DFT results

When trigonal Ag₃Au₃InSn [P3m1, #156] ((2,2) superlattice) is calculated with DFT (r2SCAN), the volume is 19 Å³/atom.
When trigonal GeSe₄Sn [P3̄m1, #164] ((1,1) superlattice) is calculated with PBE+D3(BJ), the volume is 24 Å³/atom.